[hybrid DFT (HSE06)] Cs₅UO₆ in C2/m, No. 12: calculated minimum direct band gap = 0.86 eV